Computed values

1. AgGaTe2 (space group Pmn21): PET-OMat-S (machine-learned potential) energy relative to the I-42d order 55.25 meV/atom
2. In3AlGaAs5 (indium aluminum gallium arsenide) (space group Cm), uniaxial [010] strain of +1%: PET-MAD-S 1.6 (machine-learned potential) energy relative to the unstrained cell 0.652 meV/atom, uniaxial stress, positive in tension 0.800 GPa
3. Li2BiNbS6 (lithium bismuth niobium sulfide) (space group R3): SevenNet-l3i5 (machine-learned potential) lowest optical phonon at the zone centre (negative if imaginary) 54.87 cm⁻¹
4. GdPdSi3 (space group P2/m): PBE+U formation energy -0.63 eV/atom
5. VSnSSe3 (space group P3m1): rev-vdW-DF2 density of states within about 0.2 eV of the Fermi level 0.558 states/eV per atom, spin polarisation near the Fermi level 71.03 %, largest spin moment on one atom 1.262 μB
6. InGaAsSb (space group Pmm2): rev-vdW-DF2 volume 29.9 Å³/atom
7. VTa2NbC4 (vanadium tantalum niobium carbide) (space group Pmm2), uniaxial [100] strain of -1.5%: r²SCAN (remark: doubtful: the average over energy may be far from the value at the Fermi level itself, and can even change the other way) density of states within about 0.2 eV of the Fermi level 0.396 states/eV per atom
8. CuMnSb (copper manganese antimonide) (space group I-4m2), (100) in-plane biaxial strain of +2%: MACE-MPA-0 (machine-learned potential) volume 19.4 Å³/atom